* oxygen on a monolayer of Tc on Ir on Re(0001) at +2% strain: PET-MAD (a learned potential) O adsorption energy at 1/4 ML coverage -4.73 eV, differential adsorption energy of oxygen on going from 1/4 to 1/2 monolayer -4.52 eV, differential adsorption energy of oxygen on going from 1/2 to 1 monolayer -4.04 eV, wavenumber of the perpendicular mode of adsorbed O at 1/4 ML 492 cm-1